Simulation summary

crystal, space group, system, method, remark, result
CaGeS₂, Pmc2₁, -, HSE06 hybrid DFT, -, electronic permittivity 8.94; refractive index 2.99; birefringence 0.627; reflectance below the gap 0.249; electronic polarisability 14.7 Å³ per formula unit
ErB₂C₂, P4/mbm, -, HSE06 hybrid DFT, -, undoped Seebeck coefficient (300 K) -5 μV/K; undoped Seebeck coefficient (600 K) -9 μV/K; undoped Seebeck coefficient (900 K) -12 μV/K
orthorhombic silicon diselenide, Ibam, "Se 3d core level, reference: 2H-NbSe2, in space group 194", r2SCAN meta-GGA, -, binding energy from the valence band top 53.85 eV; binding energy shift 0.75 eV; initial state part of the shift -0.33 eV; screening part of the shift 1.09 eV
Sb₂P₃O₁₂, R3̄, -, r2SCAN meta-GGA, without LO-TO splitting, top optical phonon 1187 cm⁻¹
ordered Hg₀.₅Zn₀.₅Te, Cm, for T = 300 K, r2SCAN+rVV10, -, frequency below which heat is carried (50%) 23 cm-1; frequency below which heat is carried (90%) 75 cm-1
NaTmS₂O₈, P2₁/m, -, r2SCAN meta-GGA, -, "rms displacement at 298 K (Na, a) 0.145 Å; rms displacement at 298 K (Na, b) 0.100 Å; rms displacement at 298 K (Na, c) 0.182 Å; rms displacement at 298 K (Tm, a) 0.088 Å; rms displacement at 298 K (Tm, b) 0.079 Å; rms displacement at 298 K (Tm, c) 0.091 Å"
MgHg2Se3, Imm2, -, HSE06 + spin-orbit coupling, -, undoped carriers of each sign (600 K) 2.3e+15 per cm³; undoped carriers of each sign (900 K) 8.5e+16 per cm³
RuCoSr₂O₆, C2/m, for T = 300 K, r2SCAN+U, -, frequency below which heat is carried (50%) 90 cm-1; frequency below which heat is carried (90%) 268 cm-1